[r²SCAN] Nb₂VO₆ (P4₂/mnm, tetragonal): theoretical lowest direct bandgap = 0.17 eV
[HSE06 on a learned potential's paths] triclinic CaGe₂O₅, calcium vacancy hopping, ion charge: 2, path: the easiest: diffusion barrier = 3.15 eV
[r2SCAN+rVV10] La₂Nd₂H (P4/mmm, tetragonal), La and Nd on each other's sites, charge: 0: total energy change on exchanging the positions of two nearby atoms = -0.02 eV
[r²SCAN] WBe₂₂(100) surface (Fd3̄m, cubic), Be-terminated, with 4 Be beneath: work function φ = 4.9 eV
[r²SCAN] Ca₄ZrN₄ (P1̄, triclinic): formation energy relative to the convex hull = 0.0 meV atom⁻¹, cohesion energy = 5.01 eV per atom, theoretical density = 3.35 g cm⁻³
[r²SCAN] Ni₅InP(100) surface (P4/mmm, tetragonal), terminated by a half layer of Ni₂In, with Ni₃P beneath: change in distance of the outermost Ni atoms from the slab midplane on relaxation = -0.24 Å, change in distance of the outermost In atoms from the slab midplane on relaxation = 0.15 Å
[HSE06 on a learned potential's paths] Ba₂Ta₆O₁₅(TeO₃)₂ (C2/m, monoclinic), barium vacancy hopping, ion charge: 2, path: the easiest: diffusion barrier = 2.69 eV
[HSE] BaGa2B2O7 (Cmcm), (100) surface, ending in half a plane of BaO over B, from the bulk band edges: EA = 0.8 eV
[HSE] tetragonal As₂O₅, silicon replacing arsenic (Si_As), at (0.72, 0.72, 0), Wyckoff 4a (remark: further charges may be stable): acceptor ionization energy (0/-) = 0.75 eV, (0/-) defect level below the bottom of the conduction band = 2.94 eV
[r2SCAN+rVV10] Zn₃Te₂Se(010) surface (Cc, monoclinic), Zn-terminated, with 2 Te beneath, from the bulk band edges: EA = 3.8 eV
[r2SCAN with HSE06 band edges] SrCa3Ge2 (Pmc21), Ge vacancy, site 2a at 0 0.36 0.76 (remark: further charges may be stable): number of unpaired electrons in the +2 charge state = 0.00, number of unpaired electrons in the +1 charge state = 1, number of unpaired electrons in the 0 charge state = 2
[r2SCAN+rVV10 with HSE06 band edges] Sr₂CaP₂ (Ibam, orthorhombic), hydrogen interstitial (Hᵢ), in the growth limit that most favours this defect: defect formation enthalpy with the Fermi energy at midgap = 1.11 eV
[r²SCAN] TmTaO₄(001) surface (P2/c, monoclinic), terminated by a half layer of O, with O beneath, from the bulk band edges (remark: 4f levels left out): ionisation energy = 8.1 eV
[r²SCAN] BaTi4O9 (Pmmn), neutral Ti vacancy, site 4e at 0.25 0.54 0.69, Ti-rich: formation energy without structural relaxation = 16.88 eV, change in net magnetic moment = 2 μ_B
[r²SCAN] Y3Pd5 (Cmcm), (110) surface, ending in Pd over Pd and 2 Y: isotropic surface stress f (tensile positive) = 0.7 N/m
[r2SCAN with HSE06 band edges] BaMg(CO₃)₂ (R3̄, rhombohedral), magnesium vacancy (V_Mg), in the growth limit that most favours this defect: defect formation energy ΔH_D,q (q = 0, E_F = E_V) = 3.90 eV, defect formation energy ΔH_D,q (q = -1, E_F = E_V) = 4.25 eV, defect formation energy ΔH_D,q (q = -2, E_F = E_V) = 6.20 eV
[r2SCAN with HSE06 band edges] Mg₃MoN₄ (Pmn2₁, orthorhombic), iron replacing magnesium (Fe_Mg), 4b (0.25, 0.33, 0.5), μ_i set by the competing phases the host would decompose into: defect formation enthalpy with the Fermi energy at midgap = 1.38 eV
[r²SCAN] Ti₂AlC₀.₂₅N₀.₇₅ (P6₃/mmc, hexagonal), random alloy: volume = 13 Å³ per atom
[r²SCAN] full-Heusler Pd₂HfSn, Hf and Pd on each other's sites, charge: 0: total energy change on exchanging the positions of two nearby atoms = 1.73 eV
[r²SCAN] HoAu₄(121) surface (I4/m, tetragonal), HoAu₄-terminated, with HoAu₄ beneath: change in distance of the outermost Au atoms from the slab midplane on relaxation = 0.07 Å, change in distance of the outermost Ho atoms from the slab midplane on relaxation = -0.02 Å
[r2SCAN+U] Sr₂NiUO₆(001) surface (P2₁/c, monoclinic), terminated by a half layer of Sr₂O₂, with 2 O beneath: on-site magnetic moment μ of the outermost Ni atoms = 1.63 μ_B
[r²SCAN] marcasite-type NiAs₂(101) surface, As-terminated, with Ni beneath: surface energy γ = 0.7 J/m2
[HSE] diamond cubic Si (Fd3̄m, cubic), tellurium–zinc defect pair (Te_Si–Zn_Si): pairing energy (isolated defects minus complex) for E_F at the VBM = 1.45 eV, pairing energy (isolated defects minus complex) for E_F at midgap = 2.31 eV, pairing energy (isolated defects minus complex) for E_F at the CBM = 1.82 eV, pairing energy (isolated defects minus complex) for neutral pair from neutral constituents = 3.17 eV
[r2SCAN with HSE06 band edges] LiAsF₆ (R3̄, rhombohedral), sulfur replacing fluorine (S_F) (remark: further charges may be stable): emission bandwidth at room temperature for hole capture by a center of charge -1 = 0.74 eV